Y2FeC (yttrium iron carbide) (space group Immm), spin-polarized, FM | AM05 | volume: 20.1 Å³ per atom